## CaMnFeAs2 (space group I-4m2, no. 119)
DFT (PBEsol) results
density of states within about 0.2 eV of the Fermi level: 0.671 states/eV per atom
spin polarisation near the Fermi level: -41.80 %
largest spin moment on one atom: 2.162 μB